Calculated properties

With r2SCAN+rVV10, we obtain for PbSn3O8 (P2) a shear modulus of 77 GPa and a Young's modulus of 204 GPa.
Calculations on HLi7N2 (R-3m) with r2SCAN+rVV10 yield a formation energy of -0.43 eV/atom.
Calculations on the (001) facet of Ga5Rh (I4/mcm) with DFT (r2SCAN) yield a work function of 4.29 eV.
With DFT (r2SCAN), we obtain for GeO6TeZn (P321) a lattice thermal conductivity along a at 300 K by the Boltzmann equation in r2SCAN of 6.47 W/(m K), a lattice thermal conductivity along b at 300 K by the Boltzmann equation in r2SCAN of 6.47 W/(m K), a lattice thermal conductivity along c at 300 K by the Boltzmann equation in r2SCAN of 7.72 W/(m K), a free path beyond which half of the heat is carried at 300 K by the Boltzmann equation in r2SCAN of 64.7 nm, a mean lattice thermal conductivity with one isotope of each element at 300 K by the Boltzmann equation in r2SCAN of 6.99 W/(m K) and a share of the heat-carrying phonons' scattering that is by four-phonon collisions at 300 K by the Boltzmann equation in r2SCAN of 3.6 %.
With DFT (r2SCAN), we obtain for the (21-31) facet of C2Cr3N (P-62m) (without spin polarization) a surface energy of 3.44 J/m2.
Calculations on B2CrNdO6 (R-3) with DFT (r2SCAN) yield a bulk modulus of 168 GPa.
With rev-vdW-DF2, we obtain for TlSrSb3Si2O13 (P-31m) a formation energy of -2.07 eV/atom.
With hybrid DFT (HSE06), we obtain for HgI2Te2Zn2 (P-4m2) a calculated band gap of 1.88 eV.
Calculations on CdI2-type NiO2 with r2SCAN+U+rVV10 yield a shear modulus of 54 GPa and a Young's modulus of 134 GPa.
Calculations on La3Ti2Ge4N11 (Pba2) with DFT (r2SCAN) yield a calculated band gap of 2.99 eV.
Calculations on Lu2W3O12 (C2/c) with r2SCANh yield a formation energy of -2.81 eV/atom.
With r2SCAN+rVV10, we obtain for AgS2V (Cm) (remark: the magnetic order is undecided) a magnetic moment of 0.50 μB/atom.